First-principles data

Task: estimate the r2SCAN meta-GGA result for Cu₆ZnFe₂Sn₃S₁₂ [I-4, No. 82].
Answer: V/N 19.8 Å³/atom

Task: estimate the r2SCAN meta-GGA result for Ce₃Pt₄ [R-3, No. 148] (without spin polarization).
Answer: V/N 21.5 Å³/atom